Calculated properties

GLLB-SC predicts that ScGaN2 (space group P3m1) has an electron effective mass m* of 0.23 m₀.

PBE predicts that TiMoN2 (space group P-6m2, no. 187) ((0001) plane strained biaxially by +1.6%) has a mean atomic volume of 10.2 Å³/atom.